DFT results

## single Ta adatom at a close-packed step of Ni(100)
RPBE results
remark: the adatom is metastable, as it's lower once it enters or rearranges the surface
energy at the lower step edge relative to the terrace: -0.602 eV

## hexagonal AlNTi2 (No. 194), Mg-for-Al substitution
r²SCAN results
local magnetic moment on Mg: 0 μB
relaxation volume: 4.9 Å3
shortest Mg-Ti interatomic distance: 2.86 Å
shortest Mg-Al interatomic distance: 2.98 Å